DFT results

## Rb2NaAu3Sb2 (R-3m)
r2SCAN+rVV10 results
ρ_calc: 6.94 g/cm3
energy relative to competing phases: 91 meV per atom
cohesive energy: 2.87 eV/atom

## alpha-Sr3(PO4)2 (R-3m)
r2SCAN+rVV10 results
ρ_calc: 4.59 g/cm3
energy relative to competing phases: -63 meV per atom
cohesive energy: 5.97 eV/atom
experimental value: density = 4.53 g/cm³ (trigonal)